PET-OMat-S (machine-learned potential) predicts that ordered Zr0.5Ti0.5MnCu4Ga2 [I4/mmm, tetragonal] has a G_Hill of 37.04 GPa, a Young's modulus (Voigt–Reuss–Hill average) of 100.9 GPa, an elastic stiffness coefficient c11 of 139.8 GPa, an elastic stiffness coefficient c12 of 114.3 GPa, an elastic stiffness coefficient c13 of 113.8 GPa and an elastic stiffness coefficient c33 of 133.9 GPa.
MS-PBEl gives Ga2Rh4CrAl [P4/mmm, tetragonal] a net spin moment of 0.0 μB per atom.
DFT (LDA) gives CrNi3Te4 [R3m] (spins 120° spiral) (remark: doubtful) a magnetic energy difference ΔE vs. the FM-start calculation of 43.28 meV per Cr atom.
vdW-DF-cx gives AgTi2 [Cmmm, orthorhombic] a DOS within ~0.4 eV of E_F of 1.536 states/eV per atom, a degree of spin polarisation around E_F of 3.02 % and a highest spin moment of any atom of 0.352 μB.